DFT results

* ScSbSe2Te, 2D sheet: HSE06+D3(BJ) theoretical electronic band gap 1.04 eV
* GeS, 2D sheet, in-plane strain: -0.75%, biaxial: PBE+D3(BJ) strain energy 1.162 meV/atom, mean in-plane 2D stress (positive = tensile) -0.627 N/m
* PdNi5 in No. 187: SevenNet-l3i5 (machine-learned potential) mean atomic volume 11.7 Å^3/atom
* PbSiGe2 in P-4m2, +1.5% shear strain between [100] and [001]: rSCAN near-Fermi-level density of states (DOS, window half-width ≈ 0.2 eV) 0.055 states/eV per atom